Simulation summary

Crystal & Symmetry & Method & Result \\
\hline
Zn$_2$Pt$_5$Si & Pbam & r²SCAN & unscreened Drude plasma energy 3.33 eV; lowest principal unscreened plasma frequency 2.89 eV; lowest bulk plasmon energy 18.56 eV; localized surface plasmon resonance quality factor −ε$_1$/ε$_2$ at 633 nm 0.46; opaque-surface solar absorptance α$_{sol}$ 36 %; fraction of daylight transmitted by a 10-nm-thick film 21 % \\
Co$_3$LuB$_2$ & P6/mmm & r²SCAN & unscreened Drude plasma energy 3.51 eV; lowest principal unscreened plasma frequency 2.67 eV; lowest bulk plasmon energy 13.90 eV; localized surface plasmon resonance quality factor −ε$_1$/ε$_2$ at 633 nm 0.11; opaque-surface solar absorptance α$_{sol}$ 44 %; fraction of daylight transmitted by a 10-nm-thick film 28 % \\
Pt$_2$Rh$_3$Fe$_2$ & Cmmm & r²SCAN & unscreened Drude plasma energy 5.59 eV; lowest principal unscreened plasma frequency 2.41 eV; localized surface plasmon resonance quality factor −ε$_1$/ε$_2$ at 633 nm 0.62; opaque-surface solar absorptance α$_{sol}$ 24 %; fraction of daylight transmitted by a 10-nm-thick film 13 %; bandwidth of hyperbolic dispersion 0.00 eV \\
ZnPd$_6$Ba$_2$As & C2/m & r²SCAN & unscreened Drude plasma energy 2.30 eV; lowest principal unscreened plasma frequency 1.58 eV; opaque-surface solar absorptance α$_{sol}$ 49 %; fraction of daylight transmitted by a 10-nm-thick film 24 %; bandwidth of hyperbolic dispersion 0.00 eV; average interband ε₂ between 800 and 2500 nm 22 \\
LaIn2Sn & P4/mmm & r²SCAN & unscreened Drude plasma energy 6.39 eV; lowest principal unscreened plasma frequency 6.26 eV; lowest bulk plasmon energy 12.38 eV; localized surface plasmon resonance quality factor −ε$_1$/ε$_2$ at 633 nm 0.84; opaque-surface solar absorptance α$_{sol}$ 27 %; fraction of daylight transmitted by a 10-nm-thick film 23 % \\
Pd$_9$LaCa$_2$ & R$\bar{3}$m & r²SCAN & unscreened Drude plasma energy 2.93 eV; lowest principal unscreened plasma frequency 2.23 eV; lowest bulk plasmon energy 8.99 eV; localized surface plasmon resonance quality factor −ε$_1$/ε$_2$ at 633 nm 0.23; opaque-surface solar absorptance α$_{sol}$ 40 %; fraction of daylight transmitted by a 10-nm-thick film 24 % \\
ZnNi & C2/m & r²SCAN & unscreened Drude plasma energy 5.71 eV; lowest principal unscreened plasma frequency 5.19 eV; lowest bulk plasmon energy 13.40 eV; localized surface plasmon resonance quality factor −ε$_1$/ε$_2$ at 633 nm 0.33; opaque-surface solar absorptance α$_{sol}$ 39 %; fraction of daylight transmitted by a 10-nm-thick film 32 % \\
CuIrSr$_6$ & C2/m & r2SCAN+rVV10 & unscreened Drude plasma energy 2.54 eV; lowest principal unscreened plasma frequency 2.39 eV; lowest bulk plasmon energy 5.75 eV; localized surface plasmon resonance quality factor −ε$_1$/ε$_2$ at 633 nm 0.64; opaque-surface solar absorptance α$_{sol}$ 43 %; fraction of daylight transmitted by a 10-nm-thick film 51 % \\
Cu$_2$PtPd & Fm$\bar{3}$m & r²SCAN & unscreened Drude plasma energy 5.92 eV; localized surface plasmon resonance quality factor −ε$_1$/ε$_2$ at 633 nm 0.43; opaque-surface solar absorptance α$_{sol}$ 34 %; fraction of daylight transmitted by a 10-nm-thick film 25 %; average interband ε₂ between 800 and 2500 nm 28 \\
In$_2$Au$_9$Cu & P4/mmm & r²SCAN & unscreened Drude plasma energy 7.65 eV; lowest principal unscreened plasma frequency 7.35 eV; localized surface plasmon resonance quality factor −ε$_1$/ε$_2$ at 633 nm 1.3; opaque-surface solar absorptance α$_{sol}$ 22 %; fraction of daylight transmitted by a 10-nm-thick film 39 %; bandwidth of hyperbolic dispersion 0.00 eV \\
Zn$_6$PtCa$_{12}$ & Im$\bar{3}$ & r²SCAN & unscreened Drude plasma energy 2.34 eV; lowest bulk plasmon energy 10.05 eV; localized surface plasmon resonance quality factor −ε$_1$/ε$_2$ at 633 nm 1.2; opaque-surface solar absorptance α$_{sol}$ 31 %; fraction of daylight transmitted by a 10-nm-thick film 47 %; average interband ε₂ between 800 and 2500 nm 36 \\
ScPtIn & P-62m & r²SCAN & unscreened Drude plasma energy 3.79 eV; lowest principal unscreened plasma frequency 3.05 eV; lowest bulk plasmon energy 11.97 eV; opaque-surface solar absorptance α$_{sol}$ 46 %; fraction of daylight transmitted by a 10-nm-thick film 22 %; bandwidth of hyperbolic dispersion 0.00 eV \\
Ta$_3$Si & I$\bar{4}$ & r²SCAN & unscreened Drude plasma energy 1.86 eV; lowest principal unscreened plasma frequency 1.61 eV; lowest bulk plasmon energy 21.31 eV; opaque-surface solar absorptance α$_{sol}$ 43 %; fraction of daylight transmitted by a 10-nm-thick film 20 %; bandwidth of hyperbolic dispersion 0.00 eV \\
CuCoTi$_2$ & P4/mmm & r²SCAN & unscreened Drude plasma energy 4.07 eV; lowest principal unscreened plasma frequency 3.90 eV; lowest bulk plasmon energy 7.67 eV; opaque-surface solar absorptance α$_{sol}$ 46 %; fraction of daylight transmitted by a 10-nm-thick film 26 %; bandwidth of hyperbolic dispersion 0.00 eV \\
IrRhNb$_{14}$ & Cmmm & r²SCAN & unscreened Drude plasma energy 5.73 eV; lowest principal unscreened plasma frequency 5.07 eV; lowest bulk plasmon energy 11.26 eV; localized surface plasmon resonance quality factor −ε$_1$/ε$_2$ at 633 nm 0.44; opaque-surface solar absorptance α$_{sol}$ 30 %; fraction of daylight transmitted by a 10-nm-thick film 17 % \\
Hf2TaRu5Si2 & P4/mbm & r²SCAN & unscreened Drude plasma energy 2.85 eV; lowest principal unscreened plasma frequency 0.56 eV; lowest bulk plasmon energy 22.11 eV; opaque-surface solar absorptance α$_{sol}$ 49 %; fraction of daylight transmitted by a 10-nm-thick film 15 %; bandwidth of hyperbolic dispersion 0.52 eV \\
AlCd$_3$Pt$_4$ & P4/mmm & r²SCAN & unscreened Drude plasma energy 6.30 eV; lowest principal unscreened plasma frequency 6.13 eV; localized surface plasmon resonance quality factor −ε$_1$/ε$_2$ at 633 nm 0.46; opaque-surface solar absorptance α$_{sol}$ 34 %; fraction of daylight transmitted by a 10-nm-thick film 34 %; bandwidth of hyperbolic dispersion 0.00 eV \\
ZnMgSr$_3$ & Cmcm & r²SCAN & unscreened Drude plasma energy 3.38 eV; lowest principal unscreened plasma frequency 2.87 eV; lowest bulk plasmon energy 8.65 eV; localized surface plasmon resonance quality factor −ε$_1$/ε$_2$ at 633 nm 1.2; opaque-surface solar absorptance α$_{sol}$ 34 %; fraction of daylight transmitted by a 10-nm-thick film 53 % \\
GaCuScY & F$\bar{4}$3m & r²SCAN & unscreened Drude plasma energy 3.23 eV; lowest bulk plasmon energy 13.26 eV; localized surface plasmon resonance quality factor −ε$_1$/ε$_2$ at 633 nm 0.04; opaque-surface solar absorptance α$_{sol}$ 49 %; fraction of daylight transmitted by a 10-nm-thick film 33 %; average interband ε₂ between 800 and 2500 nm 29 \\
GaPdLa & P$\bar{6}$2m & r²SCAN & unscreened Drude plasma energy 3.20 eV; lowest principal unscreened plasma frequency 2.84 eV; lowest bulk plasmon energy 12.69 eV; opaque-surface solar absorptance α$_{sol}$ 42 %; fraction of daylight transmitted by a 10-nm-thick film 24 %; bandwidth of hyperbolic dispersion 0.00 eV \\
Pt$_2$Ca$_2$Ba & I4/mmm & r²SCAN & unscreened Drude plasma energy 2.65 eV; lowest principal unscreened plasma frequency 2.40 eV; lowest bulk plasmon energy 6.57 eV; opaque-surface solar absorptance α$_{sol}$ 52 %; fraction of daylight transmitted by a 10-nm-thick film 46 %; bandwidth of hyperbolic dispersion 0.00 eV \\
Al$_3$Au$_3$Ca & P2$_1$/m & r²SCAN & unscreened Drude plasma energy 4.21 eV; lowest principal unscreened plasma frequency 3.68 eV; lowest bulk plasmon energy 12.57 eV; localized surface plasmon resonance quality factor −ε$_1$/ε$_2$ at 633 nm 0.81; opaque-surface solar absorptance α$_{sol}$ 31 %; fraction of daylight transmitted by a 10-nm-thick film 30 % \\
Hf$_3$CN$_2$ & P$\bar{3}$m1 & r²SCAN & unscreened Drude plasma energy 7.54 eV; lowest principal unscreened plasma frequency 7.32 eV; lowest bulk plasmon energy 19.20 eV; localized surface plasmon resonance quality factor −ε$_1$/ε$_2$ at 633 nm 4.7; opaque-surface solar absorptance α$_{sol}$ 24 %; fraction of daylight transmitted by a 10-nm-thick film 76 % \\
Au$_5$Sc & Cmmm & r²SCAN & unscreened Drude plasma energy 5.64 eV; lowest principal unscreened plasma frequency 4.73 eV; lowest bulk plasmon energy 10.65 eV; localized surface plasmon resonance quality factor −ε$_1$/ε$_2$ at 633 nm 0.44; opaque-surface solar absorptance α$_{sol}$ 37 %; fraction of daylight transmitted by a 10-nm-thick film 39 % \\
Nb2FePd & P4/mmm & r²SCAN & unscreened Drude plasma energy 5.20 eV; lowest principal unscreened plasma frequency 4.35 eV; lowest bulk plasmon energy 12.11 eV; localized surface plasmon resonance quality factor −ε$_1$/ε$_2$ at 633 nm 0.21; opaque-surface solar absorptance α$_{sol}$ 35 %; fraction of daylight transmitted by a 10-nm-thick film 19 % \\
Ta2Mo2C3 & C2/m & r²SCAN & unscreened Drude plasma energy 4.01 eV; lowest principal unscreened plasma frequency 3.60 eV; opaque-surface solar absorptance α$_{sol}$ 42 %; fraction of daylight transmitted by a 10-nm-thick film 20 %; bandwidth of hyperbolic dispersion 0.00 eV; average interband ε₂ between 800 and 2500 nm 39 \\
La2Ag4Zn3Ga & P-4m2 & r²SCAN & unscreened Drude plasma energy 3.94 eV; lowest principal unscreened plasma frequency 2.97 eV; lowest bulk plasmon energy 11.28 eV; localized surface plasmon resonance quality factor −ε$_1$/ε$_2$ at 633 nm 0.89; opaque-surface solar absorptance α$_{sol}$ 29 %; fraction of daylight transmitted by a 10-nm-thick film 33 % \\
RbNi4As3 & P4/mmm & r²SCAN & unscreened Drude plasma energy 4.01 eV; lowest principal unscreened plasma frequency 0.68 eV; lowest bulk plasmon energy 14.14 eV; localized surface plasmon resonance quality factor −ε$_1$/ε$_2$ at 633 nm 0.54; opaque-surface solar absorptance α$_{sol}$ 45 %; fraction of daylight transmitted by a 10-nm-thick film 40 % \\
Co$_4$CrZr & F$\bar{4}$3m & r²SCAN & unscreened Drude plasma energy 3.56 eV; lowest bulk plasmon energy 9.56 eV; opaque-surface solar absorptance α$_{sol}$ 38 %; fraction of daylight transmitted by a 10-nm-thick film 17 %; average interband ε₂ between 800 and 2500 nm 45 \\
PrAu2Al2 & P4/nmm & r²SCAN & unscreened Drude plasma energy 5.20 eV; lowest principal unscreened plasma frequency 4.24 eV; lowest bulk plasmon energy 12.44 eV; localized surface plasmon resonance quality factor −ε$_1$/ε$_2$ at 633 nm 0.39; opaque-surface solar absorptance α$_{sol}$ 39 %; fraction of daylight transmitted by a 10-nm-thick film 39 % \\
Ca3Pd3Ge & Cmcm & r²SCAN & unscreened Drude plasma energy 3.20 eV; lowest principal unscreened plasma frequency 2.14 eV; lowest bulk plasmon energy 10.86 eV; localized surface plasmon resonance quality factor −ε$_1$/ε$_2$ at 633 nm 0.66; opaque-surface solar absorptance α$_{sol}$ 39 %; fraction of daylight transmitted by a 10-nm-thick film 43 % \\
Zn$_2$ZrHf & P4/mmm & r²SCAN & unscreened Drude plasma energy 2.23 eV; lowest principal unscreened plasma frequency 2.14 eV; lowest bulk plasmon energy 15.61 eV; opaque-surface solar absorptance α$_{sol}$ 44 %; fraction of daylight transmitted by a 10-nm-thick film 17 %; bandwidth of hyperbolic dispersion 0.00 eV \\